DFT results

tantalum tungsten nitride TaWN (P4/nmm) by r2SCAN+rVV10 => highest vibration at Γ, without the longitudinal shift 615 cm⁻¹